## Li7Pb2 (P-3m1)
DFT (r2SCAN) results
lightness (L*): 69
a* value: 16
color parameter b*: 0.00
C* (CIELAB color): 16

## Hf4GeC2As (P-6m2)
DFT (r2SCAN) results
lightness (L*): 76
a* value: 4
color parameter b*: 3
C* (CIELAB color): 5

## Cu2F3 (Imm2)
r²SCAN+U results
lightness (L*): 33
a* value: 10
color parameter b*: 11
C* (CIELAB color): 15

## MgAu2 (C2/m)
DFT (r2SCAN) results
lightness (L*): 90
a* value: -2
color parameter b*: 3
C* (CIELAB color): 3

## Ba2CuPtO6 (P-3m1)
r²SCAN+U results
lightness (L*): 55
a* value: -6
color parameter b*: 5
C* (CIELAB color): 8

## MgIr2Ga (P4/mmm)
DFT (r2SCAN) results
lightness (L*): 73
a* value: -1
color parameter b*: 0.00
C* (CIELAB color): 1

## Sr2Pd4Ga3 (Cmce)
DFT (r2SCAN) results
lightness (L*): 80
a* value: 0.00
color parameter b*: 10
C* (CIELAB color): 10

## Ti6ON2 (P-31m)
DFT (r2SCAN) results
lightness (L*): 76
a* value: 0.00
color parameter b*: 5
C* (CIELAB color): 5

## TiSnBi (Fddd)
DFT (r2SCAN) results
lightness (L*): 80
a* value: 1
color parameter b*: 1
C* (CIELAB color): 1

## MnCoAl2 (P4/mmm)
DFT (r2SCAN) results
lightness (L*): 76
a* value: -1
color parameter b*: 3
C* (CIELAB color): 3

## Y4ZrSb5 (I4/mmm)
r²SCAN+rVV10 results
lightness (L*): 69
a* value: 0.00
color parameter b*: -2
C* (CIELAB color): 2

## YScCu4 (Immm)
DFT (r2SCAN) results
lightness (L*): 82
a* value: 11
color parameter b*: 18
C* (CIELAB color): 22

## NiAuAl (I4mm)
DFT (r2SCAN) results
lightness (L*): 78
a* value: 7
color parameter b*: 15
C* (CIELAB color): 17

## CoNiZnSn (F-43m)
DFT (r2SCAN) results
lightness (L*): 74
a* value: -5
color parameter b*: 0.00
C* (CIELAB color): 5

## Ti5MoIr6 (Immm)
DFT (r2SCAN) results
lightness (L*): 81
a* value: 0.00
color parameter b*: 1
C* (CIELAB color): 1

## CrMnFe2 (F-43m)
DFT (r2SCAN) results
lightness (L*): 80
a* value: 5
color parameter b*: -1
C* (CIELAB color): 5

## Y3Cu2Sn4 (C2/m)
DFT (r2SCAN) results
lightness (L*): 76
a* value: -1
color parameter b*: 3
C* (CIELAB color): 3

## NaSrPt6B2 (P6/mmm)
DFT (r2SCAN) results
lightness (L*): 82
a* value: 2
color parameter b*: 2
C* (CIELAB color): 3

## SrCaZnGa (Amm2)
DFT (r2SCAN) results
lightness (L*): 78
a* value: 9
color parameter b*: 1
C* (CIELAB color): 9

## Ti10CSb6 (P-31m)
DFT (r2SCAN) results
lightness (L*): 75
a* value: 0.00
color parameter b*: 3
C* (CIELAB color): 3

## Zr3Ti13 (Amm2)
DFT (r2SCAN) results
lightness (L*): 83
a* value: 1
color parameter b*: 3
C* (CIELAB color): 3

## Au4In3Sb3 (P3m1)
DFT (r2SCAN) results
lightness (L*): 87
a* value: 1
color parameter b*: 1
C* (CIELAB color): 2

## LaMg2Zn2Ga2 (R-3m)
DFT (r2SCAN) results
lightness (L*): 80
a* value: -2
color parameter b*: -1
C* (CIELAB color): 3

## CoBe12 (I4/mmm)
DFT (r2SCAN) results
lightness (L*): 74
a* value: 2
color parameter b*: -3
C* (CIELAB color): 3

## ScRhCu2 (I4/mmm)
DFT (r2SCAN) results
lightness (L*): 75
a* value: 1
color parameter b*: -1
C* (CIELAB color): 1

## Ta2PdPt6 (C2/m)
DFT (r2SCAN) results
lightness (L*): 80
a* value: 1
color parameter b*: 2
C* (CIELAB color): 3

## Sc5Rh4Sn (P4/mmm)
DFT (r2SCAN) results
lightness (L*): 75
a* value: 3
color parameter b*: 11
C* (CIELAB color): 11

## cubic LaNiO3
r²SCAN+U results
lightness (L*): 42
a* value: 5
color parameter b*: -9
C* (CIELAB color): 11

## BaRh2Bi2 (P21/m)
r²SCAN+rVV10 results
lightness (L*): 75
a* value: 1
color parameter b*: 14
C* (CIELAB color): 14

## TiNbFeCo (F-43m)
DFT (r2SCAN) results
lightness (L*): 78
a* value: -1
color parameter b*: 1
C* (CIELAB color): 2

## HfTiCAs (P-3m1)
DFT (r2SCAN) results
lightness (L*): 73
a* value: -2
color parameter b*: 1
C* (CIELAB color): 2

## Ti2IrPd (P4/mmm)
DFT (r2SCAN) results
lightness (L*): 78
a* value: 4
color parameter b*: 4
C* (CIELAB color): 5